a short-circuited Ru(0001)/Hf0.5Zr0.5O2(111)/Ru(0001) capacitor with a polar Pca2_1 film (6 cation planes thick, ordered alloy, hcp Ru strained to fit the film, abrupt single-domain model, polarization counted from cubic fluorite, with W in place of the metal of the electrode's first plane at its top interface, polarized toward the top interface) was studied in r²SCAN+rVV10 (remark: not checked against measurements; the film became distorted at an interface), where its out-of-plane polarization in the film's middle as a share of the bulk's equals 82 %. Within r²SCAN+rVV10, a shorted capacitor of polar (Pca21) ZrO2 (111) between Ru(0001) electrodes (6 cation planes thick, hcp Ru strained to fit the film, abrupt single-domain model, polarization counted from cubic fluorite, with 1/2 O removed and 1/2 F added for each outermost cation at its top interface, polarized toward the top interface) (remark: not checked against measurements) is found to have an out-of-plane polarization in the film's middle as a share of the bulk's of 108 %.